| Formula | Space group | Case | Functional | Remark | Result |
|---|---|---|---|---|---|
| C solute at the Σ9 (221)[1-10] STGB in fcc Rh | - | interstitial, 4.62 solute atoms per nm² | LAK + Landauer transport | the same calculation in r2SCAN missed its lab check on pure metals' clean boundaries; may not be converged | change in specific resistance relative to the clean grain boundary 0.123 fΩ m²; ASR (area-specific resistance) 0.520 fΩ m²; mean probability of electron backscattering at the interface 54.2 %; Landauer conductance divided by cross-sectional area 1.042 ×10¹⁵ S/m² |
| [VF(H₂O)₅]⁺(aq) | - | octahedral, quartet | B3LYP-D4/C-PCM with no outer waters | - | highest harmonic frequency 3828 cm⁻¹ |
| MgSiO₃ glass | - | reaction Si-O + NH3 → Si-NH2 + H-O of one molecule with one Si-O bond, at one 1.56 Å bond picked for a low transition state and for a low product, with the attacked Si bonded to 4 O, and the leaving O to 1 Si and 1 Mg at an angle of 135° to the bond | r²SCAN+rVV10 | a learned potential made the glass; other bonds change too; the attacked bond doesn't fully break | zero-point contribution to the energy of reaction (referenced to the isolated molecule and pristine glass) 0.12 eV |
| rutile GeO2 | P42/mnm | F on O's site next to a vacancy of Ge, in its lowest form at each charge | DD-r²SCAN | not checked against measurements | lowest eigenvalue of the elastic dipole tensor in charge state -3, with the Fermi level at the VBM (positive for lattice expansion) 4.9 eV; middle principal elastic dipole moment at charge -3, Fermi level at VBM (sign convention: positive expands the crystal) 13.7 eV; P_max(q = -3, EF = E_VBM), largest eigenvalue of the elastic dipole tensor (positive = expansion) 14.8 eV |
| monoclinic Ga₂O₃ | - | point defect C_O, on the O site with 3 Ga neighbours at a mean 1.87 Å, net spin 1 μB at charge +5 and 0 μB at charge +4 | DFT-r2SCAN | it has rearranged away from the named sites; the same atoms are lower as another defect; an unsure charge correction; one vibration describes it poorly; one charge would lose its carrier to a band; such values missed their lab check | accepting-mode phonon energy ħΩ for charge state +5, along the +5/+4 configuration coordinate 19 meV; SHR in charge state +4, from the geometry of charge state +5 80; accepting-mode phonon energy ħΩ for charge state +4, along the +5/+4 configuration coordinate 24 meV; emission FWHM at 0 K for electron capture in charge state +5 0.38 eV |
| OH-terminated α-Al₂O₃(0001) with a bridging-OH coverage of 15.3 per nm² | - | reaction O-H* + TiCl4 → O-TiCl3* + HCl (first ligand exchange), 1.37 nm² cell | HSE06-D3(BJ)//r²SCAN+rVV10 | not checked against measurements | binding energy before reaction (negative if bound) -1.29 eV; overall reaction energy, from separated reactants to separated products -0.57 eV; best-site reaction energy including product desorption, from separated reactants to separated products (best of the sites found) -1.62 eV; ΔE_rxn from the separated reactants to the adsorbed products, prior to desorption -1.13 eV; desorption energy of the volatile product 0.56 eV |
| reaction dmap* → CH3N(CH3)CH2C(CH3)O* + H* on Al-terminated θ-CuAl2(001) | - | dmap: 1-dimethylamino-2-propoxide | optB88-vdW//rev-vdW-DF2 | the same calculation in rev-vdW-DF2 missed its lab check; the saddle has no imaginary mode on a rigid slab | activation energy from the adsorbed reactant 1.78 eV |
| gas-phase dissociation MoCl2(PMe3)⁻ → MoCl(PMe3) + Cl⁻ | - | - | ωB97M-V//ωB97X-D3(BJ) | not checked against measurements; a ground state's spin is unsure | reaction energy for dissociation at 0 K 1.41 eV |
| fluorine at the Σ3 (112)[1-10] symmetric tilt grain boundary in fcc copper | - | one solute atom per 0.63 nm² | DFT-r2SCAN | not checked against measurements | free-surface segregation energy, ΔE_seg^FS, relative to substitutional solute in bulk Cu, for the lowest-energy site on either fracture surface (negative = segregation favored) -2.79 eV |
| amorphous SiO₂ with a methylated surface, used as a model of SiOCH, having 2.8 Si-CH₃ and 1.4 OH per square nanometer | - | reaction O-H* + BuCN → O-(BuCN·H)* (BuCN = pentanenitrile), 1.45 nm² cell | r²SCAN+rVV10 | not checked against measurements; one patch of a glass that a learned potential made; the slab may have a lower form | ΔEr for forming the adsorbed products from the non-interacting reactants, with the surface annealed -0.76 eV |
| gas-phase reaction Al(dmap)I2 → Al(CH3N(CH2)CH2CH(CH3)O)I + HI | - | dmap: 1-dimethylamino-2-propoxide | r²SCAN+rVV10//PBE0-D3(BJ) | the same calculation in ωB97M-V missed its lab check on main-group barriers; the saddle lies below the separated products; a bond opens before this saddle, over an unknown barrier | ΔH‡(298 K), single step 257.0 kJ/mol |
| the reaction CH2C* → CHC* + H* on Si-terminated Mo3Si(110) | - | - | harmonic transition-state theory on rev-vdW-DF2 | this method missed its lab check on barriers | lg(k_fwd/s⁻¹) at 200 °C 2.7; lg(k_fwd/s⁻¹) at 300 °C 4.5; lg(k_fwd/s⁻¹) at 400 °C 5.8; lg(k_rev/s⁻¹) at 300 °C, site-normalised, unit coverages 8.8 |
| CoSi | P2₁3, #198 | - | PBEsol on rescaled r²SCAN geometries | - | bulk density of states at the Fermi energy 0.159 states/(eV atom) |
| amorphous InGaZnO4 of low density (4.75 g/cm³) | - | interstitial H (charge 0; as H on metal; nearest metals Zn at 1.6 Å, Ga at 3.5 Å, Ga at 4.1 Å, Ga at 4.2 Å and In at 4.4 Å) | LAK on r²SCAN geometries | not checked against measurements; a learned potential made the glass; this form is never the stable one in HSE06 | standard deviation of the full EPR spectrum due to In, Ga and H hyperfine splittings 14.3 mT; root-mean-square width of the entire electron spin resonance spectrum arising from indium, gallium and hydrogen hyperfine interactions (neglecting the nucleus that broadens it most) 8.3 mT; spin participation number divided by the number of atoms in the cell (N ≈ 170) 0.036 |
| P42/nmc ZrO₂ containing 6.25 cation% Sc, compensating O vacancies on 1.56% and further uncompensated O vacancies on 3.12% of the O sites | - | stress-free, one quasi-random Zr30Sc2O61 cell | r²SCAN+rVV10 | - | ECN of Sc 6.3; mean bond distance of Sc to its bonded neighbours 2.149 angstrom; ECN of Zr 6.5; mean bond distance of Zr to its bonded neighbours 2.155 angstrom; ECN of O 3.4; mean bond distance of O to its bonded neighbours 2.154 angstrom |
| gaseous S(OH) | - | name: hydroxosulfur | binary-encounter-Bethe (BEB) theory on Hartree-Fock orbitals with an ωB97M-V threshold | not checked against measurements | total ionization cross section at an incident electron energy of 10 eV 0.0294 Å²; total ionization cross section at an incident electron energy of 12 eV 0.346 Å²; total ionization cross section at an incident electron energy of 15 eV 0.923 Å²; total ionization cross section at an incident electron energy of 20 eV 1.94 Å²; total ionization cross section at an incident electron energy of 30 eV 3.49 Å²; total ionization cross section at an incident electron energy of 50 eV 4.80 Å² |